Calculated properties

detailed balance with unit sticking on rev-vdW-DF2 gives Si3H8 adsorbed on Si-terminated PtSi(011) (axes b < a < c) (remark: this method missed its lab check on binding energies) a desorption rate constant at 200 °C, log10(k/s⁻¹) of 11.8, a desorption rate constant at 300 °C, log10(k/s⁻¹) of 12.5 and a desorption rate constant at 400 °C, log10(k/s⁻¹) of 13.0.
optB86b-vdW gives a 0°-aligned WSe2/WSe2 bilayer (bottom layer AbA, top layer BcB) (strain: -1% biaxial, stacking order: bottom → top, anions: uppercase) (remark: not checked against measurements; sensitive to the choice of valence shells) an interlayer distance between facing atomic planes of 3.215 Å.
PBEsol on rescaled r2SCAN geometries predicts that a single F atom inserted into amorphous Ti35Si22N43 (in one cell, at the highest saddle of the easiest endless path, with nearby atoms Si 1.76, Ti 2.27, Ti 2.50, Ti 2.73 Å away, without zero-point energy) (remark: not checked against measurements; for H in metallic glasses such barriers are mostly above the measured ones; a learned potential made the glass) has a permeability activation energy EΦ per atom referenced to F2(g) of -1.51 eV and a diffusion barrier of 2.50 eV.
r2SCAN-D4//ωB97X-D3(BJ) predicts that a gas-phase ligand-exchange intermediate (reactants MoI4 + AlH3, products MoHI3 + AlH2I) (triplet, with both the old and the new bonds, off the path) (remark: not checked against measurements) has a H − H(separated reactants) at 298 K of -101.7 kJ/mol.
optB88-vdW//r2SCAN+rVV10 predicts that tetrakis(dimethylamido)molybdenum adsorbed on amorphous Al2O3 surface bearing 7.2 OH groups per nm² (1.11 nm² supercell) (remark: not checked against measurements; a lower, reacted state exists; a structure isn't fully relaxed; one patch of a glass that a learned potential made; the slab has a lower form) has an E_ads of the molecule (negative = bound) of -1.55 eV.
PBEsol on HSE06 geometries predicts that interstitial F next to interstitial H in monoclinic ZrO2 [P21/c] (charge -1, spin 1/2, about C1 symmetry, nucleus: Zr with 7 O at 2.05 to 2.28 Å, 5.74 Å from the atom with the most spin) (remark: hardly checked against measurements for such a metal; this charge is never the stable one; the orbital term is left out, and may be large; the isotropic part lacks core polarization) has an anisotropic component (A∥ − A_iso)/2 of the ⁹¹Zr hyperfine tensor of 0.45 MHz.
DD-RSH-CAM gives a substitutional Ru impurity at the Sr site in cubic SrTiO3 [Pm-3m, No. 221] a d_min(Ru–O), q = +4 of 1.60 Å, a displacement of Ru from the lattice site in charge state +4 of 0.98 Å, a d_min(Ru–O), q = +3 of 1.83 Å, a displacement of Ru from the lattice site in charge state +3 of 1.13 Å, a d_min(Ru–O), q = +2 of 1.88 Å and a displacement of Ru from the lattice site in charge state +2 of 1.05 Å.
hybrid DFT (HSE06) predicts that orthorhombic In1 La2 Ni2 [Pbam, No. 55] (r²SCAN geometry, c < a < b setting) has a (ρ₀λ)_a, constant mean free path of 34.5 ×10⁻¹⁶ Ω m², a ρ₀λ product along b (constant mean free path approximation) of 28.0 ×10⁻¹⁶ Ω m², a (ρ₀λ)_c, constant mean free path of 15.1 ×10⁻¹⁶ Ω m² and a resistivity-mean free path product ρλ in the constant-λ approximation (from the orientationally averaged conductivity) of 22.9 ×10⁻¹⁶ Ω m².
DFT-PBEsol predicts that polar orthorhombic (Pca21) HfO2 with Sr on 3.12% of the cation sites and compensating vacancies on 1.56% of the O sites ((111) thin film under +1% epitaxial strain, equal biaxial, one Hf31SrO63 SQS supercell, single-domain, Cartesian 1 along the longest lattice vector of the polar cell, 3 along +P with fluorite as the zero of polarization) (remark: not checked against measurements) has a stiffness coefficient C11 of 341 GPa, a stiffness coefficient C22 of 367 GPa, a stiffness coefficient C33 of 367 GPa, a stiffness coefficient C23 of 118 GPa, a stiffness coefficient C13 of 102 GPa and a stiffness coefficient C12 of 130 GPa.
RPBE on rescaled r2SCAN geometries gives off-center N_Ni paired with off-center O_Ni in cubic Al1 Ni1 [Pm-3m, No. 221] (CsCl prototype, 108 atoms in the defect-free supercell) (remark: not checked against measurements; may include binding to the vacancies beside the guests; the two sharing one site, which wasn't tried, may be lower; the interaction reaches far, so further shells and periodic images may matter; only an order of magnitude, with no vibrational entropy) a common logarithm of the equilibrium pair formation constant at 100 °C (pairs over the product of unbound solutes, each normalised per host atom, at infinite dilution) of 16.2 and a common logarithm of the equilibrium pair formation constant at 400 °C (pairs over the product of unbound solutes, each normalised per host atom, at infinite dilution) of 8.8.
optB88-vdW//r2SCAN+rVV10 predicts that the reaction O-H* + Ru(EtCp)(NC4H4) → O-Ru(NC4H4)* + EtCpH (Ru(EtCp)(NC4H4) = (ethylcyclopentadienyl)(pyrrolyl)ruthenium) on H/O/TiN(111) with a full O layer on the next-layer N sites and an H:O ratio of 1:3, H sitting on O (0.93 nm² supercell) (remark: not checked against measurements) has a reaction energy to the adsorbed products, relative to the separated reactants of 0.54 eV, an energy of the separated products relative to the separated reactants of 1.08 eV and a desorption energy E_des of the gas-phase product of 0.54 eV.
r2SCAN+rVV10 predicts that hydroxylated rutile SnO2(110), with 4.7 terminal OH and 4.7 bridging OH per nm², after adsorbing 6.2 HF per nm² (1.29 nm² surface cell) (remark: sensitive to the slab's thickness) has a number of broken back bonds per cell of 0.0.
ωB97M-V//r2SCAN+rVV10 predicts that the reaction O-[C3H9Si]* + Hf(MeCp)2Me(OMe) → O-Hf(MeCp)2(OMe)* + [C3H9Si]Me (Hf(MeCp)2Me(OMe) = methoxo(methyl)bis(methylcyclopentadienyl)hafnium) at a full inhibitor layer of (dimethylamino)trimethylsilane (bound by SiMe3(NMe2) + H* → SiC3H9* + C2H7N; 2.5 per nm²), less one molecule per cell, on amorphous HfO2 surface bearing 6.7 OH groups per nm² (1.19 nm² supercell) (remark: not checked against measurements; one patch of a glass that a learned potential made) has a reaction energy to the adsorbed products, relative to the separated reactants of -1.63 eV and an energy of the separated products relative to the separated reactants of -0.96 eV.
HSE06 on r2SCAN geometries gives a Zn atom (bonded to 4 O at 1.91 to 2.04 Å) in amorphous InGaZnO4 of low density (5.24 g/cm³) (defect-free, quenched sample 1) (remark: such values missed their lab check; a learned potential made the glass) a ⁶⁷Zn quadrupole coupling constant (C_Q) of 36.4 MHz.
r2SCAN + defect scattering theory predicts that Sb on Mo's site in MoSi2 [I4/mmm] (remark: not checked against measurements; only the initial slope, as a whole at.% may add far less; may not be converged with the cell's size) has a Tr(Δρ0)/(3c) (c → 0) of 438 μΩ cm per at.%, an a-axis residual resistivity per atomic percent in the dilute limit of 553 μΩ cm per at.% and a dilute-limit defect resistivity per at.% for current along c of 209 μΩ cm per at.%.
DFT (r2SCAN) predicts that an O vacancy with added NH near the a-Al2O3/a-InGaZn4O7 interface (0.2 Å deep in a-Al2O3, measured from interface 1) (remark: one site in one model; shallow levels aren't counted; the passivant doesn't stay bonded at the defect) has a thermodynamically stable charge state with EF at the valence band maximum of amorphous InGaZn4O7 of 1 e and a charge state of lowest formation energy at the conduction band minimum of amorphous InGaZn4O7 of 0.00 e.
ωB97M-V//r2SCAN+rVV10 gives the reaction HfCl* + F* + HCl(g) → HfCl2* + HF(g) at a top Hf atom (originally bonded to already come out onto the surface, 6.3 Å from its site, and has 6 F) on fluorinated m-HfO2(-111) with 18.3 F/nm² (reconstructed surface, 1.31 nm² cell) (remark: not checked against measurements; the surface has many rebuilt forms, and lower ones may exist; the surface is metastable, as it has a lower form) a reaction energy for uptake of the ligand of 0.23 eV.
r2SCAN+rVV10 gives monoclinic (P21/c) HfO2 with Pb on 3.12% of the cation sites and compensating vacancies on 1.56% of the O sites (stress-free, one quasi-random Hf31PbO63 cell) (remark: not checked against measurements) a relative energy (polar Pca2_1 phase = 0) of -29.4 meV per formula unit.
HSE06 on r2SCAN geometries predicts that an O atom (neighbours Zn at 1.86 Å (which has 4 O), Zn at 1.88 Å (3 O), Zn at 1.94 Å (4 O); 3.07 Å from the defect) at an O vacancy (charge +1; the missing O was bonded to 4 Zn; nearest metals Zn at 1.7 Å, Zn at 2.0 Å, Zn at 2.4 Å, Zn at 2.5 Å and Zn at 3.4 Å) in amorphous indium-zinc oxide (1:3 In:Zn) (remark: not checked against measurements; a learned potential made the glass; this form is never the stable one in HSE06) has a ¹⁷O isotropic hfcc of -45.2 MHz, an oxygen-17 principal hyperfine parameter A of smallest magnitude of -33.8 MHz, an oxygen-17 principal hyperfine parameter A of intermediate magnitude of -34.4 MHz and a largest-magnitude principal component of the oxygen-17 hyperfine interaction of -67.3 MHz.
DFT (r2SCAN) gives Al on Ru's site in a stack of amorphous HfO2 between Ru(0001) electrodes (electrode plane in contact with the oxide, interface 1, first shell of 1 Hf + 9 Ru, defect coverage 10.5×10¹³ cm⁻²) (remark: one site in one model) a distance from the Al atom to its nearest bonded neighbour, Ru of 2.51 Å and a Bader charge on Al of 1.45 e.
rev-vdW-DF2 predicts that CH2CHCCH(ads) → CH2CHCC(ads) + H(ads) on the Cu(111) surface (remark: this method missed its lab check) has a forward barrier Ea,fwd, referenced to the adsorbed reactant of 1.51 eV and an ETS − E(gas-phase reactant) of 0.08 eV.
r2SCAN+rVV10//rev-vdW-DF2 gives CH3CH2CHCH2 adsorbed on Mo(110) (remark: the same calculation in rev-vdW-DF2 missed its lab check) an energy of adsorption (negative = exothermic) of -2.16 eV and a ΔEf [CH4(g)/H2(g) reference] of 1.73 eV.
r2SCAN on PBEsol geometries gives randomly placed Si vacancies in TiSi2 [Fddd] (6.2 per 100 lattice sites, or 9% of the Si sites) a rough proportion of the projected density of states (PDOS) at the Fermi energy due to titanium of 83 % and a rough proportion of the projected density of states (PDOS) at the Fermi energy due to silicon of 17 %.
PBEsol on rescaled r2SCAN geometries predicts that an unsupported 2.39-nm-thick nanosheet with (0001) faces, made of hexagonal Mo1 P1 [P-6m2, No. 187] (conduction along [1-100] at 300 K, 15 layers of atoms, each face ending in molybdenum) (remark: not checked against measurements) has a ballistic conductance per unit width of 19.7 G₀/nm, a ballistic Landauer conductance per cross-sectional area G/A of 0.643 ×10¹⁵ S/m², a conductance per unit cross section relative to bulk in the ballistic limit of 1.04 and a CRTA conductivity divided by the bulk value at identical τ of 0.676.